Calculated properties

When a pair made of a Zr-on-Si substitution and a Zr-on-Si substitution (Zr_Si–Zr_Si) in quartz (silica) (P3_221, #154) (total magnetic moment 1 μB for q = +1 and 0 μB for q = 0) is calculated with HISS (remark: it has rearranged away from the named sites; the pair isn't bound at some charges; such values missed their lab check), the vertical emission energy if radiative (electron capture at charge +1) is 5.20 eV and the vertical photoionization energy (hole release from charge +1) is 3.77 eV. We ran HSE06 hybrid DFT on an Al-on-Zr substitution (Al_Zr) in ordered Hf0.5Zr0.5O2 (Pc, #7) (total magnetic moment 2 μB for q = +1 and 1 μB for q = 0) (remark: the same atoms are lower as another defect; such energies were too low in their lab check) and found that its vertical emission energy if radiative (electron capture at charge +1) is 3.77 eV. We ran HSE06 hybrid DFT on the Al vacancy (V_Al) in θ-alumina (4-fold O-coordinated Al site, mean distance 1.77 Å, total magnetic moment 2 μB for q = -1 and 1 μB for q = -2, metastable configuration for q = -1) (remark: such energies were too low in their lab check) and found that its vertical emission energy if radiative (electron capture at charge -1) is 3.49 eV, its vertical photoionization energy (electron release from charge -2) is 6.15 eV, its vertical emission energy if radiative (hole capture at charge -2) is 0.43 eV and its vertical photoionization energy (hole release from charge -1) is 3.09 eV. When Tc on Al's site in wurtzite AlN (P63mc) (net spin 0 μB at charge 0 and 1 μB at charge -1, in a metastable form at charge -1) is calculated with r2SCAN meta-GGA (remark: such energies were too low in their lab check), the vertical emission energy if radiative (electron capture at charge 0) is 0.43 eV, the vertical photoionization energy (electron release from charge -1) is 1.88 eV, the vertical emission energy if radiative (hole capture at charge -1) is 3.02 eV and the vertical photoionization energy (hole release from charge 0) is 4.48 eV.